First-principles data

When cubic perovskite BaTiO3 (under biaxial strain of +2.4% in the (111) plane, other dimensions fixed) is calculated with PBE, the mean nearest-neighbour (NN) spacing is 2.212 Å, the minimum distance from Ba to its nearest neighbors is 2.872 Å and the d_max from Ba to its first coordination shell is 2.918 Å.
When MgZn7O8 (Pm) is calculated with PBE, the atomic volume is 12 Å³ per atom.